Computed values

Compound	System	Method	Remark	Result
amorphous InGaZnO4 (cooled at 270 K/ps)	14 non-hydroxyl O atoms (those within 4 Å of the defect) at interstitial H (charge -1; as a hydroxyl; nearest metals Ga at 2.2 Å, Ga at 2.3 Å, Ga at 2.6 Å, Zn at 2.7 Å and Ga at 2.8 Å)	r2SCAN meta-GGA	not checked against measurements; a learned potential made the glass; metals trap two of the electrons, and in HSE06 such forms are almost never as stable as charge +1; includes a lasting rearrangement of the glass; without the cell's charged background, about 0.2 eV higher per unit of positive charge	initial-state ⟨E_B(defect) − E_B(no defect)⟩ for the O 1s level of the same atoms 0.21 eV
amorphous In-Ga-Zn oxide (In:Ga:Zn = 2:1:1)	12 non-hydroxyl O atoms (those within 4 Å of the defect) at interstitial H (charge +1; as a hydroxyl; nearest metals In at 2.6 Å, In at 2.8 Å, Ga at 2.8 Å, In at 2.9 Å and Ga at 3.1 Å)	r2SCAN meta-GGA	not checked against measurements; a learned potential made the glass; without the cell's charged background, about 0.2 eV higher per unit of positive charge	initial-state ⟨E_B(defect) − E_B(no defect)⟩ for the O 1s level of the same atoms 0.19 eV
amorphous Ga-Zn mixed oxide with a molar Ga-to-Zn ratio of 5:1	12 O atoms (those within 4 Å of the defect) at an O vacancy (charge 0; the missing O was bonded to 2 Ga and 2 Zn; nearest metals Zn at 1.6 Å, Ga at 1.6 Å, Zn at 2.2 Å, Ga at 2.3 Å and Ga at 3.2 Å)	r2SCAN meta-GGA	not checked against measurements; a learned potential made the glass	initial-state ⟨E_B(defect) − E_B(no defect)⟩ for the O 1s level of the same atoms 0.00 eV
TiN(001)/m-HfO2(010)/TiN(001) (+3.7 O/nm²)	model's 48 O atoms bonded to four Hf in the monoclinic HfO2(010) in a stack	PBEsol on r2SCAN geometries	atoms' shifts narrowly missed their lab check; one small model of the interface; the shift's zero is unsure by a few tenths of an eV	site-averaged O 1s core-level binding-energy shift (initial-state approximation, referenced to the mean for monoclinic HfO2(010) sites 3 to 5.5 Å from the metal) 0.22 eV; lower end of the range of initial-state O 1s binding-energy shifts, relative to the line averaged over the region of monoclinic HfO2(010) lying 3 to 5.5 Å from the metal -0.05 eV; maximum initial-state contribution to the O 1s chemical shift with respect to the average over monoclinic HfO2(010) sites 3 to 5.5 Å from the metal 0.35 eV
amorphous In-Zn mixed oxide with a molar In-to-Zn ratio of 1:1	14 O atoms (those within 4 Å of the defect) at an O vacancy holding one H (charge +1; as H on metal; the missing O was bonded to 1 In and 3 Zn; nearest metals Zn at 1.7 Å, In at 2.2 Å, Zn at 2.4 Å, Zn at 2.5 Å and In at 3.3 Å)	r2SCAN meta-GGA	not checked against measurements; a learned potential made the glass; without the cell's charged background, about 0.2 eV higher per unit of positive charge	initial-state ⟨E_B(defect) − E_B(no defect)⟩ for the O 1s level of the same atoms 0.05 eV
amorphous In-Ga-Zn-O (In:Ga:Zn = 2:2:1)	98 O atoms, melt-quench model no. 7, without defects	r2SCAN meta-GGA	not checked against measurements; a learned potential made the glass	mean deviation of the initial-state 1s binding energy from the all-oxygen average for the 6 oxygen atoms bonded to 1 In, 1 Ga and 1 Zn -0.38 eV; mean deviation of the initial-state 1s binding energy from the all-oxygen average for the 4 oxygen atoms bonded to 1 In, 1 Ga and 2 Zn 0.22 eV
amorphous In-Ga-Zn oxide (In:Ga:Zn = 3:1:1)	11 non-hydroxyl O atoms (those within 4 Å of the defect) at interstitial H (charge +1; as a hydroxyl; nearest metals Zn at 2.4 Å, Zn at 2.4 Å, In at 2.6 Å, Zn at 2.8 Å and Zn at 2.9 Å)	r2SCAN meta-GGA	not checked against measurements; a learned potential made the glass; without the cell's charged background, about 0.2 eV higher per unit of positive charge	initial-state ⟨E_B(defect) − E_B(no defect)⟩ for the O 1s level of the same atoms 0.17 eV
monoclinic HfO2(001) between Ti3AlC(001) electrodes	model's 4 O atoms bonded to two Hf, one Al and one Ti in the monoclinic HfO2(001) in a stack	PBEsol on r2SCAN geometries	atoms' shifts narrowly missed their lab check; one small model of the interface; the stack's own moments are left out; the shift's zero is unsure by a few tenths of an eV	site-averaged O 1s core-level binding-energy shift (initial-state approximation, referenced to the mean for monoclinic HfO2(001) sites 3 to 5.5 Å from the metal) 0.20 eV; lower end of the range of initial-state O 1s binding-energy shifts, relative to the line averaged over the region of monoclinic HfO2(001) lying 3 to 5.5 Å from the metal 0.13 eV; maximum initial-state contribution to the O 1s chemical shift with respect to the average over monoclinic HfO2(001) sites 3 to 5.5 Å from the metal 0.26 eV
amorphous In-Ga mixed oxide with a molar In-to-Ga ratio of 3:1	12 non-hydroxyl O atoms (those within 4 Å of the defect) at interstitial H (charge +1; as a hydroxyl; nearest metals In at 2.8 Å, Ga at 2.9 Å, In at 2.9 Å, In at 3.1 Å and In at 3.1 Å)	r2SCAN meta-GGA	not checked against measurements; a learned potential made the glass; includes a lasting rearrangement of the glass; without the cell's charged background, about 0.2 eV higher per unit of positive charge	initial-state ⟨E_B(defect) − E_B(no defect)⟩ for the O 1s level of the same atoms -0.01 eV
amorphous Ga-Zn mixed oxide with a molar Ga-to-Zn ratio of 1:1	14 O atoms (those within 4 Å of the defect) at an O vacancy (charge +2; the missing O was bonded to 1 Ga and 3 Zn; nearest metals Ga at 2.1 Å, Zn at 2.2 Å, Zn at 2.2 Å, Zn at 2.2 Å and Ga at 3.0 Å)	r2SCAN meta-GGA	not checked against measurements; a learned potential made the glass; includes a lasting rearrangement of the glass; without the cell's charged background, about 0.2 eV higher per unit of positive charge	initial-state ⟨E_B(defect) − E_B(no defect)⟩ for the O 1s level of the same atoms 0.15 eV
amorphous In-Ga mixed oxide with a molar In-to-Ga ratio of 1:5	14 non-hydroxyl O atoms (those within 4 Å of the defect) at interstitial H (charge +1; as a hydroxyl; nearest metals Ga at 2.5 Å, Ga at 2.5 Å, Ga at 2.7 Å, Ga at 2.8 Å and Ga at 3.1 Å)	r2SCAN meta-GGA	not checked against measurements; a learned potential made the glass; without the cell's charged background, about 0.2 eV higher per unit of positive charge	initial-state ⟨E_B(defect) − E_B(no defect)⟩ for the O 1s level of the same atoms 0.23 eV
amorphous In-Ga-Zn-O (In:Ga:Zn = 1:3:6)	13 O atoms (those within 4 Å of the defect) at an O vacancy holding one H (charge +1; as H on metal; the missing O was bonded to 1 Ga and 3 Zn; nearest metals Zn at 1.7 Å, Zn at 1.9 Å, Zn at 2.2 Å, Ga at 2.9 Å and Zn at 2.9 Å)	r2SCAN meta-GGA	not checked against measurements; a learned potential made the glass; without the cell's charged background, about 0.2 eV higher per unit of positive charge	initial-state ⟨E_B(defect) − E_B(no defect)⟩ for the O 1s level of the same atoms 0.13 eV
amorphous InGaZnO4 capped with amorphous HfO2	model's 45 O atoms bonded to three Hf in the amorphous HfO2 in a stack	PBEsol on HSE06 geometries	atoms' shifts narrowly missed their lab check; one small model of the interface; the band offset between the layers probably has the wrong sign	mean initial-state O 1s binding energy shift relative to the average in the amorphous InGaZnO4 interior -0.78 eV; lowest initial-state O 1s BE shift with respect to the average line position inside the a-InGaZnO4 -1.34 eV; max initial-state ΔE_B(O 1s) relative to the average E_B inside the amorphous InGaZnO4 -0.25 eV
GaN capped with SiO2 on its polar surfaces	model's 3 O atoms bonded to two Ga and one Si in the amorphous SiO2 in a stack	PBEsol on HSE06 geometries	atoms' shifts narrowly missed their lab check; one small model of the interface	mean initial-state O 1s binding energy shift relative to the average in the amorphous SiO2 interior 0.63 eV; lowest initial-state O 1s BE shift with respect to the average line position inside the a-SiO2 0.58 eV; max initial-state ΔE_B(O 1s) relative to the average E_B inside the amorphous SiO2 0.73 eV
amorphous Ga-Zn mixed oxide with a molar Ga-to-Zn ratio of 1:2	12 non-hydroxyl O atoms (those within 4 Å of the defect) at interstitial H (charge +1; as a hydroxyl; nearest metals Zn at 2.5 Å, Zn at 2.5 Å, Zn at 2.5 Å, Zn at 2.9 Å and Ga at 2.9 Å)	r2SCAN meta-GGA	not checked against measurements; a learned potential made the glass; without the cell's charged background, about 0.2 eV higher per unit of positive charge	initial-state ⟨E_B(defect) − E_B(no defect)⟩ for the O 1s level of the same atoms 0.13 eV
amorphous In-Ga-Zn-O (In:Ga:Zn = 4:2:3)	96 O atoms, melt-quench model no. 4, without defects	r2SCAN meta-GGA	not checked against measurements; a learned potential made the glass	initial-state O 1s core-electron binding energy (CEBE) relative to the mean of all O atoms, averaged across the 4 with bonds to 3 In and 1 Ga 0.21 eV; initial-state O 1s core-electron binding energy (CEBE) relative to the mean of all O atoms, averaged across the 11 with bonds to 3 In and 1 Zn -0.09 eV; mean O 1s core-level binding-energy shift in the initial-state approximation for the 4 sites bonded to 4 In, with respect to the mean of all O sites 0.22 eV; initial-state O 1s core-electron binding energy (CEBE) relative to the mean of all O atoms, averaged across the 5 with bonds to 1 In and 2 Ga 0.22 eV; mean deviation of the initial-state 1s binding energy from the all-oxygen average for the 10 oxygen atoms bonded to 1 In, 1 Ga and 1 Zn -0.18 eV; mean deviation of the initial-state 1s binding energy from the all-oxygen average for the 5 oxygen atoms bonded to 1 In, 1 Ga and 2 Zn 0.57 eV
Al2O3 on As-terminated In0.5Ga0.5As(001)	model's 6 O atoms bonded to two Al in the amorphous Al2O3 in a stack	PBEsol on HSE06 geometries	atoms' shifts narrowly missed their lab check; one small model of the interface; the alloy is an ordered stand-in	mean initial-state O 1s binding energy shift relative to the average in the amorphous Al2O3 interior -1.07 eV; lowest initial-state O 1s BE shift with respect to the average line position inside the a-Al2O3 -1.22 eV; max initial-state ΔE_B(O 1s) relative to the average E_B inside the amorphous Al2O3 -0.88 eV
Al2O3-on-SiO2 dielectric stack on the (001) surface of silicon	model's 17 O atoms bonded to two Al and one Si in the amorphous Al2O3 in a stack	PBEsol on HSE06 geometries	atoms' shifts narrowly missed their lab check; one small model of the interface; includes this model's interface dipole	average initial-state O 1s XPS shift from the mean binding energy inside the amorphous SiO2 on the top side of the channel 0.60 eV; lowest initial-state O 1s XPS shift from the average binding energy inside the amorphous SiO2 on the top side of the channel -0.18 eV; max. initial-state O 1s BE shift vs. the mean line inside a-SiO2 on the channel's top face 1.41 eV
amorphous In-Ga mixed oxide with a molar In-to-Ga ratio of 2:1	12 O atoms (those within 4 Å of the defect) at an O vacancy (charge 0; the missing O was bonded to 2 In and 1 Ga; nearest metals In at 1.7 Å, In at 1.7 Å, Ga at 2.6 Å, Ga at 3.1 Å and Ga at 3.3 Å)	r2SCAN meta-GGA	not checked against measurements; a learned potential made the glass; it may ionize in a larger cell	initial-state ⟨E_B(defect) − E_B(no defect)⟩ for the O 1s level of the same atoms -0.21 eV
orthorhombic Hf0.5Zr0.5O2 capacitor with W(001) electrodes and 6.0 excess oxygen atoms per nm²	model's 5 O atoms bonded to two W and two Zr in the orthorhombic Hf0.5Zr0.5O2 in a stack	PBEsol on r2SCAN geometries	atoms' shifts narrowly missed their lab check; one small model of the interface; the stack has a lower, rebuilt form; the shift's zero is unsure by a few tenths of an eV	mean initial-state O 1s binding-energy shift (relative to the mean line 3 to 5.5 Å from the metal in the orthorhombic Hf0.5Zr0.5O2) 0.55 eV; lowest initial-state O 1s binding-energy shift (relative to the mean line 3 to 5.5 Å from the metal in the orthorhombic Hf0.5Zr0.5O2) -0.04 eV; highest initial-state O 1s binding-energy shift (relative to the mean line 3 to 5.5 Å from the metal in the orthorhombic Hf0.5Zr0.5O2) 0.92 eV
amorphous In-Ga oxide (In:Ga = 1:2)	11 non-hydroxyl O atoms (those within 4 Å of the defect) at interstitial H (charge +1; as a hydroxyl; nearest metals Ga at 2.3 Å, In at 2.5 Å, Ga at 2.7 Å, Ga at 2.8 Å and In at 3.1 Å)	r2SCAN meta-GGA	not checked against measurements; a learned potential made the glass; without the cell's charged background, about 0.2 eV higher per unit of positive charge	initial-state ⟨E_B(defect) − E_B(no defect)⟩ for the O 1s level of the same atoms 0.04 eV
amorphous In-Ga-Zn oxide (In:Ga:Zn = 3:1:2)	11 O atoms (those within 4 Å of the defect) at interstitial H (charge -1; as H on metal; nearest metals Zn at 1.7 Å, In at 1.9 Å, Ga at 2.4 Å, Zn at 3.2 Å and In at 3.3 Å)	r2SCAN meta-GGA	not checked against measurements; a learned potential made the glass; usually not the lowest form at this charge; without the cell's charged background, about 0.2 eV higher per unit of positive charge	initial-state ⟨E_B(defect) − E_B(no defect)⟩ for the O 1s level of the same atoms -0.10 eV
amorphous In-Ga-Zn-O (In:Ga:Zn = 5:1:6)	11 non-hydroxyl O atoms (those within 4 Å of the defect) at interstitial H (charge -1; as a hydroxyl; nearest metals In at 2.6 Å, In at 2.7 Å, In at 2.7 Å, Zn at 2.8 Å and Ga at 2.9 Å)	r2SCAN meta-GGA	not checked against measurements; a learned potential made the glass; metals trap two of the electrons, and in HSE06 such forms are almost never as stable as charge +1; includes a lasting rearrangement of the glass; without the cell's charged background, about 0.2 eV higher per unit of positive charge	initial-state ⟨E_B(defect) − E_B(no defect)⟩ for the O 1s level of the same atoms 0.08 eV
amorphous In-Ga-Zn-O (In:Ga:Zn = 1:1:4)	19 non-hydroxyl O atoms (those within 4 Å of the defect) at an O vacancy holding two H (charge +2; as one H on metal and a hydroxyl; the missing O was bonded to 2 Ga and 1 Zn; nearest metals Ga at 1.8 Å, Zn at 1.9 Å, Ga at 2.0 Å, Ga at 3.2 Å and Ga at 3.4 Å)	r2SCAN meta-GGA	not checked against measurements; a learned potential made the glass; without the cell's charged background, about 0.2 eV higher per unit of positive charge	initial-state ⟨E_B(defect) − E_B(no defect)⟩ for the O 1s level of the same atoms 0.17 eV
amorphous HfO2 on amorphous In3GaZn2O8	model's 2 O atoms bonded to three Hf and one In in the amorphous HfO2 in a stack	PBEsol on HSE06 geometries	atoms' shifts narrowly missed their lab check; one small model of the interface; includes this model's interface dipole	mean initial-state O 1s binding energy shift relative to the average in the amorphous In3GaZn2O8 interior 0.33 eV; lowest initial-state O 1s BE shift with respect to the average line position inside the a-In3GaZn2O8 0.25 eV; max initial-state ΔE_B(O 1s) relative to the average E_B inside the amorphous In3GaZn2O8 0.40 eV
amorphous In-Ga mixed oxide with a molar In-to-Ga ratio of 1:1	13 O atoms (those within 4 Å of the defect) at an O vacancy holding two H (charge 0; as two H on metals; the missing O was bonded to 1 In and 2 Ga; nearest metals Ga at 1.9 Å, Ga at 2.0 Å, In at 2.2 Å, In at 3.5 Å and Ga at 3.7 Å)	r2SCAN meta-GGA	not checked against measurements; a learned potential made the glass	initial-state ⟨E_B(defect) − E_B(no defect)⟩ for the O 1s level of the same atoms 0.00 eV
amorphous In-Zn oxide (In:Zn = 1:2)	11 O atoms (those within 4 Å of the defect) at an O vacancy (charge +2; the missing O was bonded to 1 In and 3 Zn; nearest metals In at 2.3 Å, Zn at 2.4 Å, Zn at 2.5 Å, Zn at 2.7 Å and Zn at 3.3 Å)	r2SCAN meta-GGA	not checked against measurements; a learned potential made the glass; without the cell's charged background, about 0.2 eV higher per unit of positive charge	initial-state ⟨E_B(defect) − E_B(no defect)⟩ for the O 1s level of the same atoms 0.14 eV
m-ZrO2(001) on a-SiO2	model's 39 O atoms bonded to four Zr in the monoclinic ZrO2 in a stack	PBEsol on HSE06 geometries	atoms' shifts narrowly missed their lab check; one small model of the interface	mean initial-state O 1s binding-energy shift (relative to the mean line inside the monoclinic ZrO2) 0.22 eV; lowest initial-state O 1s binding-energy shift (relative to the mean line inside the monoclinic ZrO2) -0.07 eV; highest initial-state O 1s binding-energy shift (relative to the mean line inside the monoclinic ZrO2) 0.44 eV
Si(001)-supported HfO2/SiO2 containing La dopants	model's 4 O atoms bonded to two Hf in the amorphous HfO2 in a stack	PBEsol on HSE06 geometries	atoms' shifts narrowly missed their lab check; one small model of the interface; includes this model's interface dipole	average initial-state O 1s XPS shift from the mean binding energy inside the amorphous SiO2 on the top side of the channel -1.13 eV; lowest initial-state O 1s XPS shift from the average binding energy inside the amorphous SiO2 on the top side of the channel -1.37 eV; max. initial-state O 1s BE shift vs. the mean line inside a-SiO2 on the channel's top face -0.84 eV
amorphous In-Ga-Zn-O (In:Ga:Zn = 2:1:2)	12 non-hydroxyl O atoms (those within 4 Å of the defect) at interstitial H (charge +1; as a hydroxyl; nearest metals In at 2.5 Å, In at 2.7 Å, In at 2.8 Å, Zn at 2.8 Å and In at 2.9 Å)	r2SCAN meta-GGA	not checked against measurements; a learned potential made the glass; includes a lasting rearrangement of the glass; without the cell's charged background, about 0.2 eV higher per unit of positive charge	initial-state ⟨E_B(defect) − E_B(no defect)⟩ for the O 1s level of the same atoms 0.08 eV
amorphous Ga-Zn oxide (Ga:Zn = 2:1)	17 O atoms (those within 4 Å of the defect) at an O vacancy holding one H (charge -1; as H on metal; the missing O was bonded to 2 Ga and 1 Zn; nearest metals Ga at 1.4 Å, Zn at 1.5 Å, Ga at 2.1 Å, Zn at 3.1 Å and Ga at 3.3 Å)	r2SCAN meta-GGA	not checked against measurements; a learned potential made the glass; metals trap two of the electrons, and in HSE06 such forms are almost never as stable as charge +1; without the cell's charged background, about 0.2 eV higher per unit of positive charge	initial-state ⟨E_B(defect) − E_B(no defect)⟩ for the O 1s level of the same atoms -0.19 eV
HfO2 on (001) germanium	model's 19 O atoms bonded to four Hf in the amorphous HfO2 in a stack	PBEsol on HSE06 geometries	atoms' shifts narrowly missed their lab check; one small model of the interface	mean initial-state O 1s binding energy shift relative to the average in the amorphous HfO2 interior 0.11 eV; lowest initial-state O 1s BE shift with respect to the average line position inside the a-HfO2 -0.24 eV; max initial-state ΔE_B(O 1s) relative to the average E_B inside the amorphous HfO2 0.50 eV